DFT results

compound, symmetry, system, theory, E_surf [J/m^2]
BGa₄NP₄(010), "Cm, monoclinic", film 5.4 angstroms in thickness, r2SCAN, 0.84
niobium titanium carbide (Nb₂Ti₃C₅), "C2/m, monoclinic", "(110) surface, film 8.7 angstroms in thickness", PBEsol, 3.85
Nb-V-W compound NbV₄W₅, "P4/mmm, tetragonal", "(110) surface, film 8.7 angstroms in thickness", SevenNet-0 (machine-learned potential), 3.47
CGe₁₁(100), "C2, monoclinic", film 8.1 angstroms in thickness, r2SCAN, 0.74